Calculated properties

According to DFT (PBEsol), a neutral missing In atom (site 2 of 2) in In2Ga5PAs6 (R3m) (simulation box of 42 atoms) (remark: doubtful: it relaxed to a cell whose proportions differ from the given one's by over 8%) has a cell spin magnetic moment of 0.536 Bohr magnetons and a largest local spin magnetic moment μ_spin of 0.083 Bohr magnetons.
At the HSE06 hybrid DFT level, a neutral Se antisite on the Te site in LaAgSeTe (P2_1/c) (simulation box of 32 atoms) shows a mean outward displacement of first-shell atoms from the defect site of -0.064 Å and a largest atomic shift in the host crystal of 0.124 Å.
At the MACE-MPA-0 (machine-learned potential) level, Sn substituting for Al in B8 AlAs (1 of 18 replaced) shows an energy of substitution of 0.90 eV.
According to DFT (PBEsol), Ni substituting for In (site 1 of 2) in InSb-IV (Cmcm) (1 of 12 replaced) has an energy of substitution of 0.68 eV.
Measurements on CdGeP2 (I-42d) find a band gap of 1.72 eV (chalcopyrite, 300 K, direct, undoped). According to DD-r2SCANH, chalcopyrite CdGeP2 (I-42d) has a calculated maximum bandgap in the neighbourhood of the Fermi energy of 1.701 eV and a calculated HOMO-LUMO gap of 1.701 eV.
At the DFT (PBEsol) level, a neutral Zr antisite on the Pd site in Zr4CoPd (P4/mcc) (vs. pure elements, 24 atoms/cell) shows a defect formation enthalpy ΔH_f of 2.47 eV.
According to MS-PBEl, AgPSe(100) (Pnma) (18.4 Å slab) (remark: doubtful: it includes the strain energy of another functional's geometry) has a surface energy γ of 0.09 J/m².
At the HSE06 hybrid DFT level, La5YAs6(010) (C2/m) (12.8 Å slab) shows a calculated band-gap energy of 0.15 eV.
According to HSE06 hybrid DFT, Ni substituting for Mo in A15 Mo3Si (1 of 24 replaced) has a density of electronic states g(E) within roughly 0.4 eV on either side of the Fermi level of 0.408 states/eV per atom.
According to optPBE-vdW, TaCu5(110) (P4/mmm) (7.7 Å slab) has a workfunction of 4.69 eV.
At the r2SCAN meta-GGA level, Cu substituting for Be in BaBePH (P3m1) (1 of 9 replaced) shows a unit cell dimension a of 4.039 Å, a c-axis lattice parameter of 4.969 Å, a mean separation between the doped site and its nearest neighbour (NN) of 1.595 Å and a relative change in volume per atom of 0.826 %.
At the r2SCAN meta-GGA level, Cu substituting for Fe in FeCo4Ga3 (P4/mmm) (1 of 4 replaced) (remark: doubtful) shows a unit cell dimension a of 2.886 Å, a c-axis lattice parameter of 11.13 Å, a ⟨d⟩ from the doped site to its 8 NNs of 2.472 Å and a relative change in volume per atom of 0.155 %.